First-principles data

We ran TASK on r2SCAN geometries on 0.781 at.% Ga-substituted Ge (Fd-3m, impurity density 3.4×10²⁰ cm⁻³) (periodic array of neutral dopants, at the undoped r2SCAN lattice, no spin-orbit coupling, conduction band edge taken at L) (remark: the same calculation in HSE06 missed its lab check; the band edge that is followed isn't the host's outermost in this method) and found that its theoretical band-gap change ΔEg for jellium hole doping of the pure host to the same carrier concentration is 0.004 eV. We ran DFT (r2SCAN) on a substitutional aluminum impurity at the indium site (AlIn) in ZnInGaO₄ (R3m) (ordered model, neutral) and found that its on-site force constant of Al along the softest direction is 10.9 eV/Å², its middle eigenvalue of the on-site force-constant matrix of Al is 14.4 eV/Å² and its on-site spring constant k_max of aluminum in the direction of greatest stiffness is 14.4 eV/Å².